Calculated properties

When (Al, Ta):ZrO2, antipolar orthorhombic Pbca, Al/(all cations) = 12.5%, Ta/(all cations) = 12.5% (fully relaxed, single Zr24Al4Ta4O64 SQS) is calculated with PBEsol (remark: not checked against measurements), the shortest cell edge in the pseudocubic setting is 4.954 Å, the pseudocubic lattice parameter b_pc, with a_pc ≤ b_pc ≤ c_pc is 5.024 Å and the maximum pseudocubic lattice parameter is 5.185 Å.

We ran r2SCAN+rVV10 on tetragonal (P42/nmc) ZrO2 with Al on 6.25% of the cation sites, Ce on 3.12% of the cation sites and compensating vacancies on 1.56% of the O sites (stress-free, one quasi-random Zr29Al2CeO63 cell) (remark: not checked against measurements) and found that its shortest cell edge in the pseudocubic setting is 5.081 Å, its pseudocubic lattice parameter b_pc, with a_pc ≤ b_pc ≤ c_pc is 5.100 Å and its maximum pseudocubic lattice parameter is 5.215 Å.

We ran PBEsol on tetragonal (P42/nmc) HfO2 with Ti on 12.5% of the cation sites (clamped to the polar phase's (001) plane at -2% biaxial strain, in its own lowest orientation, one quasi-random Hf28Ti4O64 cell) (remark: not checked against measurements; the tetragonal cell is distorted, and is tetragonal only on average) and found that its shortest cell edge in the pseudocubic setting is 4.878 Å, its pseudocubic lattice parameter b_pc, with a_pc ≤ b_pc ≤ c_pc is 5.104 Å and its maximum pseudocubic lattice parameter is 5.245 Å.

We ran r²SCAN on tetragonal (P42/nmc) Hf0.5Zr0.5O2 with Ge on 3.12% of the cation sites and uncompensated vacancies on 3.12% of the O sites (stress-free, one quasi-random Zr16Hf15GeO62 cell) (remark: not checked against measurements) and found that its shortest cell edge in the pseudocubic setting is 5.078 Å, its pseudocubic lattice parameter b_pc, with a_pc ≤ b_pc ≤ c_pc is 5.082 Å and its maximum pseudocubic lattice parameter is 5.223 Å.